{"compound": "MoSi₃C₄", "space_group": "P3m1", "method": "rSCAN", "density of states within about 0.2 eV of the Fermi level [states/eV per atom]": 0.159}
{"compound": "fluorite-type PtGa₂", "space_group": "Fm3̄m", "system": "at 4 GPa", "method": "PBE", "density of states within about 0.2 eV of the Fermi level [states/eV per atom]": 0.381, "mean Fermi velocity [10⁵ m/s]": 10.57}